Simulation summary

a shorted capacitor of polar (Pca21) Hf0.5Zr0.5O2 (001) between RuAl(110) electrodes, 8 cation planes thick, ordered alloy, CsCl-type RuAl strained to fit the film, abrupt single-domain model, polarization counted from cubic fluorite, with 1/2 O removed and 1/2 F added for each outermost cation at its top interface, polarized toward the top interface, at the interface that the polarization points toward by r2SCAN+rVV10 (remark: not checked against measurements; the film reconstructed here) => density of atomic contacts across the interface between film-side Zr and electrode-side Ru 8.8 per nm², closest Zr(film)···Ru(electrode) contact 2.59 Å, ⟨d⟩ of Zr(film)–Ru(electrode) contacts 3.18 Å, density of atomic contacts across the interface between film-side Hf and electrode-side Ru 7.6 per nm², closest Hf(film)···Ru(electrode) contact 2.70 Å, ⟨d⟩ of Hf(film)–Ru(electrode) contacts 3.04 Å